formula & symmetry & case & functional & remark & result \\
\hline
Al₂O₃ film on the Al₀.₂₅Ga₀.₇₅N(0001) substrate & - & Al atom (bonded to 3 O at 1.75 to 1.85 Å and 1 N at 1.88 Å; 3.6 Å from the defect's centre; 0.8 Å into the amorphous Al2O3 from the interface at the N face (000-1) of Al0.25Ga0.75N) at an O vacancy (charge 0; 2.9 Å into the amorphous Al2O3 from the interface at the N face (000-1) of Al0.25Ga0.75N) in a stack & PBEsol ΔSCF on HSE06 geometries & atoms' shifts narrowly missed their lab check; one small model of the interface; the glass has partly ordered; the frozen core made Al's shifts 12% off in test molecules; includes this model's interface dipole & Al 2p CLS vs. the mean BE in the defect-free Al₀.₂₅Ga₀.₇₅N interior 0.97 eV; initial-state Al 2p CLS vs. the mean line of the defect-free Al₀.₂₅Ga₀.₇₅N interior 0.51 eV; Al 2p core-level shift due to final-state screening, measured from the interior average of the Al₀.₂₅Ga₀.₇₅N with the defect absent 0.46 eV \\
AlCuPt₂ & P4/mmm & DFT-r2SCAN optimised crystal structure & HSE06 + Boltzmann transport with a constant mean free path & not checked against measurements & transverse ordinary magnetoresistance Δρ/ρ_0 (three-axis mean, B × mean free path = 100 T·nm) 1.8 %; transverse ordinary magnetoresistance Δρ/ρ_0 (three-axis mean, B × mean free path = 1000 T·nm) 57 %; orbital Δρ_∥/ρ_0 averaged over three axes at Bℓ = 100 T·nm 0.81 %; orbital Δρ_∥/ρ_0 averaged over three axes at Bℓ = 1000 T·nm 21 % \\
fragmentation of surface-bound Al(iPr-amd)(CH₃) into Al(CH₃) and iPr-amd adsorbates on the (110) face of NiAl (Al/Ni-terminated) & - & iPr-amd: N,N'-diisopropylacetamidinate & harmonic transition-state theory on RPBE//rev-vdW-DF2 & DFT didn't follow the whole path & log10 of the forward rate constant in s⁻¹ at 200 °C 2.0; log10 of the forward rate constant in s⁻¹ at 300 °C 3.9; log10 of the forward rate constant in s⁻¹ at 400 °C 5.3; log10 of the site-normalized backward rate constant in s⁻¹ at unit coverages, 300 °C 6.9 \\
the gas-phase dissociative ionization e⁻ + CH2CN → CH2C + N⁺ + 2 e⁻ & - & parent molecule: cyanomethyl radical & ωB97M-V//ωB97X-D3(BJ) & not checked against measurements & thermochemical threshold at 0 K 20.90 eV \\
Ru(C₂H₅)(ads) → Ru(CH₃CH)(ads) + H(ads) on the Ru(0001) surface & - & - & rev-vdW-DF2 & this method puts whole depositions too far uphill & ΔE_r (each adsorbed species calculated separately) -0.18 eV \\
perovskite-type SrTiO₃ in which zirconium replaces 1 of the titanium atoms in 4 formula units & - & (001) film, +3% biaxial strain, space group P1, pseudocubic axes with a ≤ b, single domain, T = 0 K, constant strain & DFT-PBEsol & the same calculation in r2SCAN+rVV10 missed its lab check; a very soft mode makes the permittivity uncertain normal to the film; for one orientation of the dopants; the cell is polar, so this may be a frozen ferroelectric's response; omits the quantum motion that keeps real SrTiO3 non-polar & minimum eigenvalue of the total (electronic + ionic) dielectric tensor 43.1; median eigenvalue of the static permittivity tensor ε_s 62.4; maximum principal static relative permittivity 124 \\
Mo(CO)₂* → Mo(CO)* + CO* on Mo(110) precovered with 10.7 N atoms/nm² & - & A = 1.12 nm² & r²SCAN+rVV10//rev-vdW-DF2 & the same calculation in rev-vdW-DF2 missed its lab check on clean surfaces' barriers; the layer has a lower arrangement that the search missed; the barrier may be too high, as the path starts above the reactants' lowest state; the surface itself rearranges; the layer rearranges into a higher form than its reference, and a lower one may exist; the clean surface's value is doubtful & transition-state destabilization relative to the clean surface, both energies referenced to the gas (positive = less stable) 2.92 eV \\
near-surface O diffusion into the Si-terminated CoSi₂(111) slab & - & 2.0 O atoms/nm², from the lowest-energy site within 2.58 Å below the surface to the lowest-energy site at a depth of 2.58–5.16 Å & BEEF-vdW + harmonic transition-state theory on rescaled rev-vdW-DF2 geometries and vibrations & not checked against measurements; the thin clean slab is slightly more stable with its upper planes slid & log₁₀ k (T = 200 °C, k in s⁻¹) 4.9; log₁₀ k (T = 300 °C, k in s⁻¹) 6.3; log₁₀ k (T = 400 °C, k in s⁻¹) 7.3 \\